Computed values

1. Pt4Ag in C2/m: DFT-r2SCAN volume 15.6 Å³/atom
2. NbAu4 in I4/m, tetragonal, ε_[001] = -2.4%, uniaxial: TM volume 17.0 Å³/atom
3. Ir3Mg in Cmmm: r2SCAN+SOC volume 14.4 Å³/atom
4. Zr4AlSiN2 in P-6m2, hexagonal: DFT-PBEsol volume 15.6 Å³/atom
5. Cu2CdHfSe2Te2 in Fmm2, orthorhombic: r2SCAN+D3(BJ) volume 26.6 Å³/atom
6. Na2HgTe2 in I4/mmm: PBEsol+D3(BJ) volume 33.0 Å³/atom
7. ZrGe2O6 in P-31m, trigonal: DFT-r2SCAN volume 10.5 Å³/atom
8. Hf2ZrTiN4 in P-6m2: PET-MAD-S 1.6 (machine-learned potential) volume 11.1 Å³/atom